DFT results

Q: What does rev-vdW-DF2//r2SCAN+rVV10 give for the reaction O-H* + ZnCl2 → O-ZnCl* + HCl (first ligand exchange) on hydroxylated β-Ga2O3(010), with 5.8 terminal OH and 5.8 bridging OH per nm² (1.37 nm² cell) (remark: r2SCAN+rVV10 missed its lab check on barriers; a higher saddle may lie on the way; a lower path may exist; the saddle covers only a later part of the step)?
A: The E_a from the adsorbed state is 1.26 eV.

Q: What does HSE06 give for V_Al–Hf_Al in rhombohedral LaAlO₃ (R3̄c) (in its lowest form at each charge) (remark: rough, as the host's stress is far from linear; not checked against measurements)?
A: The min eig(P_ij), elastic dipole tensor, q = -2, E_F − E_VBM = 0 (positive for expansion) is 28.8 eV, the intermediate principal value of the force dipole tensor (elastic dipole, positive for dilation of the crystal) in the -2 charge state, E_F at the valence band top is 29.9 eV and the highest principal component of the elastic dipole tensor, P_max (charge state -2, Fermi level at the valence band maximum, positive for expansion of the host) is 31.6 eV.

Task: estimate the RPBE on r2SCAN+rVV10 geometries result for (001)-oriented polar orthorhombic Hf₀.₅Zr₀.₅O₂ (space group Pca2_1) between short-circuited titanium-terminated TiN(111) electrodes (8 cation planes thick, ordered alloy, rock-salt TiN strained to fit the film, abrupt single-domain model, polarization counted from cubic fluorite, with Sc in place of all the outermost cations and 1/2 O removed for each outermost cation at its top interface, polarized toward the top interface) (remark: not checked against measurements; electrons in the film probably pin an interface's barrier; the film became distorted at an interface; the reference film became distorted at an interface).
Answer: change in electron barrier height at the top interface relative to the stoichiometric interface 0.01 eV

Task: estimate the B3LYP-D4/C-PCM result for the aqueous cleavage of the Si-P bond of SiH2(OH)-PH2 (a cluster model of phosphorus-doped silicon) by water (helped by H3PO4) (3 further explicit waters, etchant at 1 mol/L, associative path) (remark: this method missed its lab check).
Answer: Gibbs free energy rise ΔG (25 °C, between the two barrier-defining points of ωB97M-V) 55.2 kJ/mol